DFT results

Q: What does RPBE on rescaled PBEsol geometries give for the open ledge with line direction [11-2] on the (111)-oriented surface of NiSi2 (nickel silicide) (fluorite structure, unreconstructed, terrace ending in a whole Si-Ni-Si layer, one layer high, from the vicinal (597) surface with terraces 13.3 Å wide, third lowest-energy edge termination in PBEsol at midway chemical potentials, whose least coordinated atom is Ni with 4 neighbours, with 1 fewer Si atom per period than the crystal and its terraces would have) (remark: the same calculation in r2SCAN+rVV10 missed its lab check)?
A: The formation energy per step period at the center of the chemical potential range bounded by the pure elements is 945 meV, the step energy per unit length at chemical potentials midway between the pure-element limits is 141.0 meV/Å, the step energy per repeat unit under Ni-rich conditions (Δμ_Ni = 0 relative to elemental Ni) is 711 meV and the step energy per repeat unit under Si-rich conditions (Δμ_Si = 0 relative to elemental Si) is 1180 meV.

Q: What does RPBE on rescaled PBEsol geometries give for the open step along [1-100] on the (0001) surface of Ti in P63/mmc (unreconstructed, one layer high, from the vicinal (1 1 -2 11) surface with terraces 8.0 Å wide, mean of two alternating steps) (remark: the same calculation in r2SCAN+rVV10 missed its lab check)?
A: The formation energy per step-edge period is 416 meV and the ledge energy per unit length is 81.0 meV/Å.

Q: What does RPBE on rescaled PBEsol geometries give for the open ledge with line direction [11-2] on the (111)-oriented surface of CoSi2 (cobalt silicide) (fluorite structure, unreconstructed, terrace ending in a whole Si-Co-Si layer, one layer high, from the vicinal (597) surface with terraces 13.2 Å wide, third lowest-energy edge termination in PBEsol at midway chemical potentials, whose least coordinated atom is Co with 4 neighbours, with 1 fewer Si atom per period than the crystal and its terraces would have) (remark: the same calculation in r2SCAN+rVV10 missed its lab check)?
A: The formation energy per step period at the center of the chemical potential range bounded by the pure elements is 1698 meV, the step energy per unit length at chemical potentials midway between the pure-element limits is 257.5 meV/Å, the step energy per repeat unit under Co-rich conditions (Δμ_Co = 0 relative to elemental Co) is 1380 meV and the step energy per repeat unit under Si-rich conditions (Δμ_Si = 0 relative to elemental Si) is 2016 meV.

Q: What does r2SCAN+rVV10 on rescaled PBEsol geometries give for the ledge along [001] on the (110)-oriented surface of cubic Rh in Fm-3m (unreconstructed, one layer high, from the vicinal (430) surface with terraces 9.3 Å wide) (remark: this method missed its lab check; not converged with the slab's thickness or the k-mesh; run without spin, though a magnetic state lies lower)?
A: The formation energy per step-edge period is 293 meV and the ledge energy per unit length is 77.2 meV/Å.